DFT results

Compound; System; Functional; Remark; Result
180° ferroelectric domain wall parallel to (010) in the polar orthorhombic (Pca2_1) phase of Hf0.250Zr0.750O2; tetragonal pattern in antiphase across the wall, in-register polar layers, local Pbca (space group 61) arrangement, 168-site random-alloy model, one configuration only; HSE06 on r²SCAN+rVV10 geometries; not checked against measurements; "areal energy density of the domain wall -7 mJ/m²; mean barrier for the wall to move one step, held flat, with oxygen staying in its cation tetrahedron 497 mJ/m²"
180° ferroelectric domain wall parallel to (010) in the polar orthorhombic (Pca2_1) phase of HfO2; Pbca-type wall, reversed tetragonal mode, unshifted polar layers, under +3% a-axis and 0% b-axis strain; HSE06 on r²SCAN+rVV10 geometries; not checked against measurements; areal energy density of the domain wall 36.4 mJ/m²